First-principles data

1. TiMoTa4Nb6 (space group Imm2): r2SCAN meta-GGA mean distance from Ta to its 8 nearest neighbours 2.851 Å
2. Ta5Fe (space group C2/m): r2SCAN meta-GGA mean distance from Ta to its 8 nearest neighbours 2.811 Å